- wet etching of the Si-O bond of SiF₃-OAl(OH)₃⁻ by H₃PO₄ (cluster model of a silicate of Al), 1 M etchant, 3 more waters treated explicitly, associative channel: PBE0-D3(BJ)/SMD//B3LYP-D4 (remark: this method missed its lab check; the change with temperature is unreliable; the metal has fewer neighbors than in many solids, so may react far more easily than its film; the metal may hold too few waters; forms with a further bridge, which can be much lower, were left out) base-10 logarithm of the per-bond Eyring rate in s⁻¹ at 80 °C and an etchant concentration of 1 mol L⁻¹ 5.6, base-10 logarithm of the per-bond Eyring rate in s⁻¹ at 160 °C and an etchant concentration of 1 mol L⁻¹ 5.3
- hydrolytic Si–Si scission of SiF₃-Si(GeH₃)₃, a cluster model for SiGe, in water, +3 explicit H2O, pure H2O, associative: ωB97M-V/C-PCM//B3LYP-D4 (remark: this method missed its lab check; the change with temperature is unreliable) log10(k_Eyring/s⁻¹) per bond at 80 °C in pure water -2.3, log10(k_Eyring/s⁻¹) per bond at 160 °C in pure water -1.2
- HF₂⁻-induced splitting of Sn(OH)₃-OSn(OH)₃ (SnO₂ model cluster) at its Sn–O bond under aqueous conditions, with 2 extra explicit water molecules and 1 M etchant, route where the new group first attaches to the metal: ωB97M-V/C-PCM//B3LYP-D4 (remark: this method missed its lab check; the change with temperature is unreliable; the metal has fewer neighbors than in many solids, so may react far more easily than its film; the metal may hold too few waters; ωB97M-V's barriers on metals are below measured ones; forms with a further bridge, which can be much lower, were left out) base-10 logarithm of the per-bond Eyring rate in s⁻¹ at 80 °C and an etchant concentration of 1 mol L⁻¹ 5.0
- the aqueous cleavage of the Si-O bond of Si(OH)3-OSi(OH)3 (a cluster model of SiO2) by H3PO4, 4 further explicit waters, etchant at 1 mol/L, associative path: PBE0-D3(BJ)/SMD//B3LYP-D4 (remark: this method missed its lab check; the change with temperature is unreliable) base-10 logarithm of the per-bond Eyring rate in s⁻¹ at 80 °C and an etchant concentration of 1 mol L⁻¹ 1.6, base-10 logarithm of the per-bond Eyring rate in s⁻¹ at 160 °C and an etchant concentration of 1 mol L⁻¹ 1.4
- reaction in which H₂O₂ in water oxidizes the silicon–germanium bond of the SiGe model cluster Si(GeH₃)(OH)₂-GeH₃, 1 M etchant, +6 explicit H2O, multi-step oxidation: ωB97M-V/C-PCM//B3LYP-D4 (remark: this method missed its lab check; the change with temperature is unreliable; ωB97M-V's barriers for Ge and SiGe are far above those from measured etch rates) base-10 logarithm of the per-bond Eyring rate in s⁻¹ at 80 °C and an etchant concentration of 1 mol L⁻¹ -2.3
- the aqueous cleavage of the Si-Si bond of SiH(NH2)2-SiH3 (a cluster model of silicon-rich nitride) by HF, 3 further explicit waters, etchant at 1 mol/L, associative path: ωB97M-V/C-PCM//B3LYP-D4 (remark: this method missed its lab check; the change with temperature is unreliable; probably overstates the barrier, as another protonated group would leave first) base-10 logarithm of the per-bond Eyring rate in s⁻¹ at 80 °C and an etchant concentration of 1 mol L⁻¹ 4.4
- aqueous cleavage of the Si-N bond of Si(NH₂)₂(OH)-N(SiH₃)₂ (a cluster model of silicon nitride) by the HO₂⁻ anion with its O-O bond intact, 1 M etchant, 3 more waters treated explicitly, associative channel: LC-ωPBE-D3(BJ)/SMD//B3LYP-D4 (remark: this method missed its lab check; the change with temperature is unreliable; ωB97M-V's Si-N barriers are far below those from measured etch rates) base-10 logarithm of the per-bond Eyring rate in s⁻¹ at 80 °C and an etchant concentration of 1 mol L⁻¹ 2.7
- HO₂⁻-induced Si–N scission in Si(CH₃)(NH₂)₂-NHSiH₃ (a cluster mimicking SiCN) in aqueous medium via a pathway that preserves the reagent's O–O bond, 1 M etchant, 3 more waters treated explicitly, associative channel: ωB97M-V/C-PCM//B3LYP-D4 (remark: this method missed its lab check; the change with temperature is unreliable; ωB97M-V's Si-N barriers are far below those from measured etch rates) base-10 logarithm of the per-bond Eyring rate in s⁻¹ at 80 °C and an etchant concentration of 1 mol L⁻¹ 0.5